Computed values

CH4N2O (space group P2_12_12) / TASK / theoretical direct gap E_g,dir: 6.827 eV
vacancy-ordered double perovskite Rb2PtCl6, biaxial ε_∥ = -0.5%, (001) plane / hybrid DFT (HSE06) / theoretical direct gap E_g,dir: 3.247 eV
AgHSe (space group Cc) / B3PW91 / theoretical direct gap E_g,dir: 1.887 eV / median optical excitation energy: 5.818 eV
BaHfV2O8 (space group P-3m1) / DFT-PBEsol / theoretical direct gap E_g,dir: 3.070 eV